Simulation summary

crystal  symmetry  case  method  remark  result
CH3CHC_ads on nickel (111)  -  -  rev-vdW-DF2  this method missed its lab check  formation energy relative to CH4(g) and H2(g) 2.43 eV
half-monolayer (2×1) phase of O in triply coordinated sites on Mo(110)  -  Si atom (bonded to 2 H and 2 I) of intact adsorbed SiH2I2, adsorbed at an areal density of 0.89/nm²  r2SCAN ΔSCF on r2SCAN+rVV10 geometries  its lab check passed, but had no case like this; at best metastable, as a reacted form is lower  Si 2p3/2 binding energy (referenced to the Fermi level, calibrated to one measured line) 101.41 eV
free-standing (100) nanosheet of β-Ga2O3 (C2/m) containing 6 layers of cations  -  indexed on a 12.2 × 3.0 × 5.8 Å cell, 2×1 cell, with 1 × (O replaced by 2 F) on each face per 35 Å² cell  r2SCAN on r2SCAN+rVV10 geometries  not checked against measurements  γ_surf (mean of both faces, relative to the crystal and free HF and H2O at 0 K) 0.44 J/m^2; energy relative to the bulk β (C2/m) phase and free HF and H2O at 0 K 80.3 meV per cation; total-energy change per oxygen atom of the bare film replaced by 2 F, with uptake of HF and release of H2O (exothermic if negative) -0.523 eV; abs(E_vac(top face) − E_vac(bottom face)) 0.00 eV
amorphous InGaZnO4 of low density (5.24 g/cm³)  -  Ga atom (neighbours O at 1.82, 1.85 and 1.89 Å; nearest metal Zn at 3.16 Å; 1.84 Å from the defect) with the most spin in its sphere at an O vacancy (charge +1; the missing O was bonded to 2 In, 1 Ga and 1 Zn; nearest metals Ga at 1.8 Å, Zn at 2.3 Å, In at 2.4 Å, In at 3.1 Å and Ga at 3.7 Å)  r²SCAN  a learned potential made the glass; this form is never the stable one in HSE06  local s spin magnetization inside the PAW sphere 0.102 electrons; α minus β p-electron population in the atom's PAW sphere 0.096 electrons; local d spin magnetization in the PAW sphere 0.005 electrons
rock salt GaN with Sc on 33.3% of the cation sites  -  stress-free, one quasi-random Ga32Sc16N48 cell  HSE06 on r2SCAN+rVV10 geometries  the same calculation in r2SCAN+rVV10 missed its lab check  relative energy with respect to the wurtzite phase 415.4 meV per formula unit
the (22-43) twin boundary in WC-type WC  -  -  GGA-PBEsol  not checked against measurements  grain-boundary energy, γGB 4.304 J/m^2
a 5-atom Ni cluster on bare GaN(10-10)  -  lowest form found, unreacted with the surface  rev-vdW-DF2  the same calculation in r2SCAN+rVV10 missed its lab check  average adatom–adatom binding energy per atom of the cluster, isolated-adatom reference (positive = attractive) 0.75 eV; energy cost of splitting off one atom as an isolated adatom 1.15 eV; formation energy per atom relative to the bulk metal 1.10 eV; energy cost of dividing into two surface-bound clusters with 3 and 2 atoms 1.03 eV
Mg-substituted wurtzite BeO (8.33% cation-site substitution)  -  fully relaxed, single Be44Mg4O48 SQS, single domain  GGA-PBEsol  not checked against measurements  piezoelectric stress constant e33 0.77 C/m²; piezoelectric stress constant e31 -0.34 C/m²; piezoelectric stress constant e15 -0.12 C/m²; thin-film piezoelectric stress constant e31,f (clamped) -0.55 C/m²
a-SiO2 (4.1 Si-CH3/nm²)  -  surface Si atom (bonded to 4 O, and to O of the adsorbate; 3.2 Å below the adsorbate-free surface's top heavy atom) beside intact adsorbed AlMe2(OiPr), adsorbed at an areal density of 0.69/nm²  r2SCAN ΔSCF on r2SCAN+rVV10 geometries  its lab check passed, but had no case like this; one small patch, and a learned potential made the glass  Si 2p3/2 binding energy (referenced to the vacuum level of the adsorbate-free surface, calibrated to one measured line) 108.40 eV; Si 2p3/2 binding energy shift relative to the substrate peak 0.31 eV; Si 2p3/2 initial-state shift vs. the substrate line 0.54 eV; final-state contribution to the Si 2p3/2 core-level shift relative to the substrate peak -0.23 eV
NH3_ads → NH2_ads + H_ads step on the Ru/Si-terminated surface of CsCl-type RuSi(110)  -  -  r2SCAN+rVV10//rev-vdW-DF2  not checked against measurements  reaction energy at infinite separation of the adsorbed species 0.50 eV
RuCp2 adsorbed on a free monolayer of WSe2  -  coverage 0.66 per nm², intact  HSE06-D3//r2SCAN+rVV10  not checked against measurements  Ead (negative values indicate attraction to the surface) -0.75 eV
the gas-phase dissociation SiF3(OH)⁻ → SiF3⁻ + OH  -  -  ωB97M-V//ωB97X-D3(BJ)  not checked against measurements; the ion is at best metastable  0 K dissociation energy 2.76 eV
clean (111) facet of Cu  -  inhibitor layer of phenol (bound by phenol → C6H5O* + ½ H2), surface cell area 1.48 nm²  r2SCAN+rVV10  this method missed its lab check on layers' densities and losses; the full layer is bonded otherwise than a lone molecule  reaction energy per additional molecule on increasing the coverage from 4 to 4.7 nm⁻² -0.79 eV; reaction energy per additional molecule on increasing the coverage from 4.7 to 5.4 nm⁻² -0.01 eV
an adlayer of atomic F on Ni/Si-terminated NiSi(111)  -  1.16 nm² cell  RPBE//rev-vdW-DF2  not checked against measurements; the surface itself rearranges; at best metastable in rev-vdW-DF2; may be far too high, as forms that rebuild the surface were set aside  mean energy of formation per adsorbate from F2(g) at 14.7 per nm² -3.27 eV
gas-phase reaction Al(iPr)3 + HF → Al(iPr)2F + C3H8  -  -  PBE0-D3(BJ)  -  ΔH(298 K) of reaction -202.7 kJ mol⁻¹; entropy change of the reaction at 298 K and 1 bar 25 J/(mol K)
AlN(10-10) with one NH2 on each surface Al atom and one H on each surface N atom  -  surface N atom (bonded to 2 H and Al, and to Al of the adsorbate; donating 2 H bonds to N; level with the adsorbate-free surface's top heavy atom) beside the adsorbed product of the step N-AlMeCl* + NH3 → N-AlCl(NH2)* + CH4 (earlier: AlMe2Cl monomer binds at N-H and loses Me as CH4), adsorbed at an areal density of 1.08/nm²  r2SCAN ΔSCF on r2SCAN+rVV10 geometries  its lab check passed, but had no case like this; the product may have lower forms  N 1s binding energy (referenced to the vacuum level of the adsorbate-free surface, calibrated to one measured line) 402.84 eV; N 1s binding energy shift relative to the substrate peak 1.98 eV; N 1s initial-state shift vs. the substrate line 0.91 eV; final-state contribution to the N 1s core-level shift relative to the substrate peak 1.07 eV
a-SiN:H ([H] = 20 at.%, cell composition Si44N62H26)  -  reaction Si-H + H2 → Si-H + H2 of one molecule with one Si-H bond, cleavage of one 1.48 Å bond chosen for a low-lying transition state, between an attacked Si bonded to 1 H and 3 N and a leaving H bonded to 1 Si  r2SCAN+rVV10  this method missed its lab check on reaction energies; the glass is a bond-switching model; an exchange, so it measures only a rearrangement of the glass  reaction energy (relative to the gas-phase molecule and pristine glass, by-product in the gas phase, negative if exothermic) 0.00 eV
cubic NiAl (nickel monoaluminide)  Pm-3m  substrate-free layer, 1.42 nm thick, parallel to the (110) plane, 7 ML, T = 300 K, I ∥ [1-10]  r²SCAN  not checked against measurements  ballistic electrical conductance per unit transverse length 16.6 G₀/nm; ballistic conductance per unit area 0.908 ×10¹⁵ S/m²; conductance per unit cross section relative to bulk in the ballistic limit 0.883; relative conductivity σ/σ_bulk (constant-τ approximation, same τ for both) 0.757
cubic Pd3In  Pm-3m  geometry optimized at the r²SCAN level  r2SCAN with spin–orbit coupling + Boltzmann transport with a constant relaxation time  the same calculation in r2SCAN missed its lab check on Hall coefficients for a constant mean free path; the mean Hall coefficient's sign depends on the scattering that is assumed  weak-field ordinary Hall coefficient at 295 K -0.784 ×10⁻¹⁰ m³/C
clean Si0.5Ge0.5(001)-(2×1) surface, pseudomorphically strained to Si (−2.0% strain)  -  reaction SiH3CH3(g) → SiH2CH3* + H* (dissociative adsorption) at the two atoms of one dimer (bare Si and bare Si), 2.36 nm² supercell  HSE06-D3(BJ)//r2SCAN+rVV10  not checked against measurements; one random arrangement of the alloy  adsorption energy before reaction (negative if bound) -0.62 eV; energy change on going from the separated reactants to the product -2.37 eV
gas-phase dissociative electron attachment e⁻ + CoH(chd) → Co(chd) + H⁻  -  chd: 1,3-cyclohexadiene  PBE0-D3(BJ)//ωB97X-D3(BJ)  not checked against measurements; a ground state's spin is unsure  thermochemical reaction threshold ΔE(0 K) 2.43 eV
P21/c phase of ZrO2  -  epitaxial constraint: polar phase (001), biaxial strain -1%, orientation chosen by lowest energy for this phase  GGA-PBEsol  not checked against measurements  mean static k value at fixed strain 20.1; static εzz at fixed strain, z along the film normal, the long axis along z and the twofold axis normal to z 16.7; direction-averaged optical permittivity 5.34; smallest eigenvalue of the static εr tensor at zero strain change 16.4; median principal value of the static relative permittivity tensor, constant strain 21.3; maximum principal value of the clamped static dielectric tensor (constant strain) 22.5
missing O atom with N added, near the boundary of amorphous Al2O3 on amorphous InGaZn4O7  -  distance from interface 1 into the amorphous InGaZn4O7: 1.0 Å  HSE06  one site in one model  net magnetic moment (spin only) in charge state 0 1 μB; N–Al bond length, the shortest bond of the N atom, in charge state 0 1.932 Å; IAO charge of the N atom, charge state 0 -0.74 e; largest atomic Hirshfeld spin population, on N, charge state 0 0.65 μB
clean β-Si3N4(0001) surface  -  etch step *NH + HCl(g) → Cl (on 1 Si) + *NH-H (HCl splitting its H-Cl bond; once the site has reacted with 1 HCl), cell area 1.50 nm²  RPBE//r2SCAN+rVV10  not checked against measurements; the surface is metastable, as it has a lower form  reactant adsorption energy (negative if bound) -0.15 eV; E_rxn (product minus isolated reactants) -1.38 eV